Computed values

a regular Si-Si bond near the interface of SiO2 on Si0.75Ge0.25(001) strained to Si, 1.5 Å into the Si0.75Ge0.25 from interface 1, total charge 0, reaction: Si-Si + H2O → Si-OH + H-Si / HISS (remark: one path at one site in one model; not checked against measurements) / ΔE = E$_{final}$ − E$_{initial}$ 0.03 eV
a Ge dangling bond (backed by two Ge and one O) near the interface of HfO2 on Ge(001), 0.4 Å into the Ge from interface 2, the lower (001) face of Ge against HfO2, total charge -1, reaction: Ge-H + H in a bond of the channel → bare Ge + H2 / r²SCAN (remark: one path at one site in one model; the bonds that change differ from those named; may include a change elsewhere in the stack; an end point may not be fully relaxed; the path dips below its start; the reactants have a lower arrangement; the products have a lower arrangement; not checked against measurements) / ΔE = E$_{final}$ − E$_{initial}$ -0.71 eV